Computed values

| compound | symmetry | system | method | result |
|---|---|---|---|---|
| Ti4RuRh3 | P4/mmm, No. 123 | 99Ru Mössbauer spectroscopy | r2SCAN | Ru isomer shift relative to Ru metal 0.00 mm/s; nuclear quadrupole coupling constant of ruthenium -0.07 mm/s; principal component of the electric field gradient at the ruthenium site -0.90 ×10²¹ V/m²; η of the EFG at Ru 0.00 |
| LiBa3RuIrO9 | P6_3mc, No. 186 | 99Ru Mössbauer spectroscopy | r2SCAN | Ru isomer shift relative to Ru metal 0.08 mm/s; nuclear quadrupole coupling constant of ruthenium -0.14 mm/s; principal component of the electric field gradient at the ruthenium site -1.80 ×10²¹ V/m²; η of the EFG at Ru 0.00 |
| Ni2RuZnC | P4/mmm | 99Ru Mössbauer spectrum | r2SCAN | Ru isomer shift relative to Ru metal -0.45 mm/s; nuclear quadrupole coupling constant of ruthenium -0.50 mm/s; principal component of the electric field gradient at the ruthenium site -6.40 ×10²¹ V/m²; η of the EFG at Ru 0.00 |
| Y7RuS5 | Cmc2_1, No. 36 | 99Ru Mössbauer spectroscopy | r2SCAN | Ru isomer shift relative to Ru metal 0.06 mm/s; nuclear quadrupole coupling constant of ruthenium -0.96 mm/s; principal component of the electric field gradient at the ruthenium site -12.4 ×10²¹ V/m²; η of the EFG at Ru 0.14 |
| Ru2Zn2Ge | P4/mbm, No. 127 | 99Ru Mössbauer spectroscopy | r2SCAN | Ru isomer shift relative to Ru metal -0.51 mm/s; nuclear quadrupole coupling constant of ruthenium 0.29 mm/s; principal component of the electric field gradient at the ruthenium site 3.75 ×10²¹ V/m²; η of the EFG at Ru 0.24 |
| La8RuIrPd2 | P2/m, No. 10 | 99Ru Mössbauer spectroscopy | r2SCAN | Ru isomer shift relative to Ru metal 0.41 mm/s; nuclear quadrupole coupling constant of ruthenium -0.67 mm/s; principal component of the electric field gradient at the ruthenium site -8.68 ×10²¹ V/m²; η of the EFG at Ru 0.75 |
| Co5Ru | Amm2, No. 38 | 99Ru Mössbauer spectroscopy | r2SCAN | Ru isomer shift relative to Ru metal 0.07 mm/s; nuclear quadrupole coupling constant of ruthenium 0.43 mm/s; principal component of the electric field gradient at the ruthenium site 5.55 ×10²¹ V/m²; η of the EFG at Ru 0.21 |
| CaMoRuP2 | I-4m2, No. 119 | 99Ru Mössbauer spectroscopy | r2SCAN | Ru isomer shift relative to Ru metal -0.46 mm/s; nuclear quadrupole coupling constant of ruthenium 0.67 mm/s; principal component of the electric field gradient at the ruthenium site 8.70 ×10²¹ V/m²; η of the EFG at Ru 0.00 |
| V6RuGe | Pm-3, No. 200 | 99Ru Mössbauer spectroscopy | r2SCAN | Ru isomer shift relative to Ru metal 0.38 mm/s; nuclear quadrupole coupling constant of ruthenium 0.00 mm/s |
| ZrTa2Ru | Immm, No. 71 | 99Ru Mössbauer spectroscopy | r2SCAN | Ru isomer shift relative to Ru metal -0.01 mm/s; nuclear quadrupole coupling constant of ruthenium -0.42 mm/s; principal component of the electric field gradient at the ruthenium site -5.46 ×10²¹ V/m²; η of the EFG at Ru 0.47 |
| Nb4RuPt3 | Pmmm, No. 47 | 99Ru Mössbauer spectroscopy | r2SCAN | Ru isomer shift relative to Ru metal -0.10 mm/s; nuclear quadrupole coupling constant of ruthenium 0.07 mm/s; principal component of the electric field gradient at the ruthenium site 0.84 ×10²¹ V/m²; η of the EFG at Ru 0.54 |
| NbRuIrPt | Pmmm | 99Ru Mössbauer spectrum | r2SCAN | Ru isomer shift relative to Ru metal -0.18 mm/s; nuclear quadrupole coupling constant of ruthenium -0.18 mm/s; principal component of the electric field gradient at the ruthenium site -2.31 ×10²¹ V/m²; η of the EFG at Ru 0.83 |
| YNi2RuB | P4/mmm, No. 123 | 99Ru Mössbauer spectroscopy | r2SCAN | Ru isomer shift relative to Ru metal -0.28 mm/s; nuclear quadrupole coupling constant of ruthenium -0.64 mm/s; principal component of the electric field gradient at the ruthenium site -8.21 ×10²¹ V/m²; η of the EFG at Ru 0.00 |
| Lu6RuO12 | R-3, No. 148 | 99Ru Mössbauer spectroscopy | r2SCAN | Ru isomer shift relative to Ru metal 0.18 mm/s; nuclear quadrupole coupling constant of ruthenium 0.12 mm/s; principal component of the electric field gradient at the ruthenium site 1.56 ×10²¹ V/m²; η of the EFG at Ru 0.00 |
| La2RuRh3P4 | P-4m2, No. 115 | 99Ru Mössbauer spectroscopy | r2SCAN | Ru isomer shift relative to Ru metal -0.52 mm/s; nuclear quadrupole coupling constant of ruthenium -0.42 mm/s; principal component of the electric field gradient at the ruthenium site -5.39 ×10²¹ V/m²; η of the EFG at Ru 0.00 |
| Ca2ZnRuO6 | C2/m, No. 12 | 99Ru Mössbauer spectroscopy | r2SCAN | Ru isomer shift relative to Ru metal 0.29 mm/s; nuclear quadrupole coupling constant of ruthenium -0.23 mm/s; principal component of the electric field gradient at the ruthenium site -3.03 ×10²¹ V/m²; η of the EFG at Ru 0.29 |